Computed values

According to PBEsol, Ag7Au4In4Ni (P-43m, no. 215) (remark: doubtful: the cell and its end members may not have kept one structure) has a ΔE_mix vs. Fm-3m Ni2AuIn and Fm-3m Ag2AuIn of 16.33 meV per atom.